DFT results

According to optB88-vdW//r²SCAN+rVV10, an inhibitor layer of trichloro(propyl)silane (bound by Si(nPr)Cl3 → SiC3H7* + 3 Cl*) on bare Mo(110) surface (1.54 nm² supercell) (remark: r2SCAN+rVV10 missed its lab check on layers' densities and losses; the first product reacted further) has a saturation uptake per unit area, until sites run out or further molecules gain over 2.1 eV less than the first of 2.0 molecules per nm².
At the ωB97M-V//r²SCAN+rVV10 level, an inhibitor layer of chlorotrimethylsilane (bound by SiMe3Cl + H* → SiC3H9* + HCl) on amorphous SiO2 with 4.1 OH per nm² (1.45 nm² cell) (remark: r2SCAN+rVV10 missed its lab check on layers' densities and losses; one patch of a glass that a learned potential made; the slab has a lower form; this layer may not form) shows a saturation uptake per unit area, until sites run out or further molecules gain over 0.5 eV less than the first of 3.4 molecules per nm².
At the optB88-vdW//r²SCAN+rVV10 level, an inhibitor layer of benzenethiol (bound by PhSH + OH* → C6H5S* + H2O) on amorphous HfO₂ with 6.7 OH per 100 Å² of surface (1.19 nm² supercell) (remark: r2SCAN+rVV10 missed its lab check on layers' densities and losses; one patch of a glass that a learned potential made; the full layer is unfavourable at 200 °C and 100 Pa) shows a saturation uptake per unit area, until sites run out or further molecules gain over 0.7 eV less than the first of 4.2 molecules per nm².